{"formula": "Ta2AlC MAX phase", "sg": "P63/mmc", "case": "Co substituting for Ta, 1 in 16", "xc": "r2SCAN", "substitution energy [eV]": 2.49}
{"formula": "LiNbO2", "sg": "No. 194", "case": "point defect Sc_Nb, substituted fraction x = 1/8", "xc": "r2SCAN", "substitution energy [eV]": -0.23}